Calculated properties

Ti<sub>5</sub>Si<sub>3</sub> in P6<sub>3</sub>/mcm, #193, Ta diffusion via vacancies, occupying the Ti lattice site, associated with a missing Ti atom
functional: r²SCAN
magnetic moment of Ta (at the transition state): 0.03 μB
relaxation volume (at the transition state): 4.2 Å³
shortest Ta-Si distance (at the transition state): 2.55 Å
shortest Ta-Ti distance (at the transition state): 2.67 Å

Ir(CH2CHCH2)(CO) adsorbed on Si-terminated IrSi(011) (axes b < a < c)
functional: optB88-vdW//rev-vdW-DF2
remark: the same calculation in rev-vdW-DF2 missed its lab check
formation energy (against Ir(s), CH4(g), H2O(g) and H2(g)): 3.30 eV

Zr(OEt)4 adsorbed on hydroxylated α-Al2O3(0001), with 15.3 bridging OH per nm², not dissociated, surface concentration 0.73E14 cm-2
functional: r²SCAN+rVV10
net Bader charge on the adsorbate: 0.02 e
vacuum level shift on adsorption: -0.22 eV

non-crystalline InGaZnO<sub>4</sub> formed by cooling at 270 kelvin per picosecond, O atom (bonded to 1 In, 1 Ga and 1 Zn at 1.80 to 2.06 Å), quenched structure 1, no defects
functional: r²SCAN
remark: such values missed their lab check; a learned potential made the glass
quadrupole coupling C_Q of ¹⁷O: 5.10 MHz
field-gradient asymmetry η: 0.38

strontium-doped HfO<sub>2</sub> in the polar Pca2_1 phase, Sr on 3.12% of cation sites with compensating V_O on 1.56% of O sites, (001) film, -2% biaxial strain, one Hf<sub>31</sub>SrO<sub>63</sub> SQS
functional: r²SCAN+rVV10
mean Bader charge of Sr: 1.58 e
mean Bader charge of Hf: 2.72 e
mean Bader charge of O: -1.36 e

WS<sub>2</sub>, S PKA, 2H polytype, bonded to 3 W, 150-atom cell at 0 K, at r2SCAN+rVV10's lattice, kicked about 3° off the line of one of its bonds, away from that neighbour, 98° from pointing at a bonded neighbour, 133° from the c axis, on a line that passes 0.3 Å from the S atom 4.8 Å ahead, one trajectory after a recoil of 9.95 eV
functional: RPBE on r²SCAN geometries
remark: not checked against measurements
energy stored in the relaxed damage: 6.39 eV

a-HfO<sub>2</sub> with an OH site density of 6.7 sites/nm², reaction O-H* + HfCp(NMe2)3 → O-Hf(C5H5)(NMe2)2* + HNMe2 (HfCp(NMe2)3 = (cyclopentadienyl)tris(dimethylamido)hafnium) at a full inhibitor layer of butylamine (bound by BuNH2 + OH* → C4H10N* + H2O; 4.2 per nm²), less one molecule per cell,, 1.19 nm² supercell
functional: rev-vdW-DF2//r²SCAN+rVV10
remark: not checked against measurements; a surface atom is drawn up, over an unknown barrier; one patch of a glass that a learned potential made; the separated products may be too high
reaction energy (from the separated reactants to the separated products): -0.05 eV

a Si dangling bond (backed by three O) near the interface of SiO2 on Si(001) (model 2), 2.6 Å into the amorphous SiO2 from interface 1, total charge 0, reaction: Si• + H2 → Si-H + H
functional: r²SCAN + transition-state theory with a kT/h prefactor
remark: one path at one site in one model; the reactants have a lower arrangement; the same calculation in HSE06 missed its lab check
log10 of the zero-point-corrected forward rate per second (at 125 °C): 9.4
log10 of the zero-point-corrected forward rate per second (at 400 °C): 11.1

α-cristobalite SiO<sub>2</sub>(101) with 4.9 Si-CH<sub>3</sub> per nm² and adsorbed HCOOH, not dissociated, surface concentration 0.61E14 cm-2
functional: r²SCAN+rVV10
net Bader charge on the adsorbate: -0.03 e
vacuum level shift on adsorption: 0.09 eV

BN in F-43m, Mg on B's site, charge +1, 2 unpaired electrons, no free-carrier scattering, 1e20 defects/cm³
functional: r²SCAN + T-matrix and Boltzmann transport
remark: this method missed its lab check on dopants that give free carriers; leaves out scattering by the defect's spin or reorientation; rough, as its spin state depends on the k-points; sensitive to a small gap between the defect's levels
mean phonon-defect scattering rate from the mass change alone (3 THz): 0.027 ns⁻¹
mean phonon-defect scattering rate from the mass change alone (4 THz): 0.092 ns⁻¹
mean phonon-defect scattering rate from the mass change alone (6 THz): 0.56 ns⁻¹
mean phonon-defect scattering rate from the mass change alone (8 THz): 2.4 ns⁻¹
mean phonon-defect scattering rate from the mass change alone (12 THz): 32 ns⁻¹
mean phonon-defect scattering rate from the mass change alone (16 THz): 71 ns⁻¹

intermediate in the aqueous cleavage of the Si-O bond of Si(OH)3-OSi(OH)F2 (a cluster model of SiO2) by water, 3 further explicit waters, in pure water, associative path; at this point: adduct
functional: B3LYP-D4/C-PCM
Si-O distance (bond to the leaving group): 1.788 Å

RhAl in Pm-3m, #221, Cl randomly substituted for Rh, 6.1 defects per 100 lattice sites, i.e. 12% of the Rh sublattice
functional: GGA-PBEsol
remark: many defects may have changed form on relaxing
root-mean-square displacement of the atoms from their lattice sites: 0.24 Å
largest principal strain against the perfect crystal at equal volume (in any cell, uncertain by up to 2 points): 1.4 %

Ru in P63/mmc, adsorbed atomic Cl on the (0001) surface, unreconstructed, with the A step (close-packed, with a square microfacet), on the vicinal (01-19) surface with terraces 10.5 Å wide on average, between A and B steps in turn, one Cl per 8.1 Å of step, with Cl in the terrace's middle, in an hcp hollow, bonded to 3 Ru of the terrace
functional: RPBE on rescaled PBEsol geometries
remark: not checked against measurements
energy relative to its best terrace site: 0.09 eV

NiCl<sub>2</sub> (bulk) in R-3m, etch reaction NiCl2(s) + CF3COOH(g) → NiCl(CF3COO)(g) + HCl(g)
functional: r²SCAN+rVV10
overall reaction energy per atom removed: 2.87 eV

dissociation of adsorbed B2 into 2 adsorbed B atoms on Ir(211)
functional: harmonic transition-state theory on rev-vdW-DF2
remark: this method missed its lab check on barriers; the saddle has no imaginary mode on a rigid slab; the barrier may be too low, as DFT didn't follow the whole path
log10 of the forward rate constant in s⁻¹ (200 °C): 10.4
log10 of the forward rate constant in s⁻¹ (300 °C): 10.8
log10 of the forward rate constant in s⁻¹ (400 °C): 11.1
log10 of the backward rate constant in s⁻¹ (300 °C, per site at unit coverages): 0.6

a-Si<sub>3</sub>N<sub>4</sub> slab terminated by NH<sub>2</sub> (4.3 nm⁻²) and NH (4.3 nm⁻²), tetrakis(dimethylamido)titanium adsorbed on a full inhibitor layer of acetylacetone (enol) (bound by Hacac + NH2* → C5H7O2* + NH3; 3.4 per nm²), less one molecule per cell,, 1.16 nm² supercell
functional: rev-vdW-DF2//r²SCAN+rVV10
remark: not checked against measurements; one patch of a glass that a learned potential made; the slab has a lower form
molecular adsorption energy (negative if bound): -0.50 eV